{"formula": "cluster of 5 Mn atoms on the clean Ti termination of TiN(111)", "case": "most stable 3D or vertical isomer", "xc": "GGA-PBEsol", "remark": "the slab's magnetism may be an artefact", "shortest intracluster Mn–Mn distance [angstrom]": 2.34, "nearest-neighbor distance to a surface Ti atom [angstrom]": 2.49, "sum of the Bader charges of the cluster atoms [e]": -1.79, "net spin magnetisation of the cluster by Hirshfeld partitioning [μB]": 9.4, "metal–support adhesion energy of the whole cluster, with the free cluster held in its adsorbed shape (positive if bound) [eV]": 10.71}
{"formula": "supported Mn_5 cluster on a single layer of MoS2", "case": "most stable flat-lying geometry", "xc": "r2SCAN+rVV10", "shortest intracluster Mn–Mn distance [angstrom]": 2.62, "nearest-neighbor distance to a surface S atom [angstrom]": 2.34, "sum of the Bader charges of the cluster atoms [e]": 2.69, "net spin magnetisation of the cluster by Hirshfeld partitioning [μB]": 4.6, "metal–support adhesion energy of the whole cluster, with the free cluster held in its adsorbed shape (positive if bound) [eV]": 4.41}
{"formula": "Mn_4/graphene", "case": "most stable 3D or vertical isomer", "xc": "r2SCAN+rVV10", "shortest intracluster Mn–Mn distance [angstrom]": 2.53, "nearest-neighbor distance to a surface C atom [angstrom]": 2.34, "sum of the Bader charges of the cluster atoms [e]": 1.08, "net spin magnetisation of the cluster by Hirshfeld partitioning [μB]": 1.2, "metal–support adhesion energy of the whole cluster, with the free cluster held in its adsorbed shape (positive if bound) [eV]": 1.01}